CoP3 skutterudite
functional: derived from the RPA on formation and cohesion (on r2SCAN's orbitals)
RPA formation energy of the compound per P atom: -0.64 eV